First-principles data

Crystal & Case & Functional & Remark & Mean length of the stretching bonds [Å] \\
\hline
α-cristobalite SiO$_2$(101) with a single-silanol density of 4.9 nm⁻² & band of the Si-O stretch of OH bonded to Si (mixed with the motion of the slab's own bonds; bend of OH bonded to Si; the higher in wavenumber of 2 such; 2 modes per cell) at the reacting site after the step O-MoCl4* + N2H4 → O-MoCl3(NHNH2)* + HCl (earlier: MoCl5 binds at O-H and loses Cl as HCl), cell covering 1.6 square nanometres & rev-vdW-DF2 & the product may have lower forms & 1.629 \\